{"formula": "HfTe", "sg": "P-6m2", "xc": "PET-OMat-S (machine-learned potential)", "V/N [Å^3/atom]": 23.6}